Computed values

Within DFT-PBEsol, zincblende SZn (under +2.4% shear between [001] and [110]) is found to have a calculated smallest direct gap of 2.013 eV. In the lab, unstrained SZn (β, F-43m) shows a band gap of 3.6 eV (0 K).